KRbCaZn2Se4 (space group Cm, #8) by r2SCAN -> mean bond length between the Ca site and its 10 nearest neighbours 3.176 Å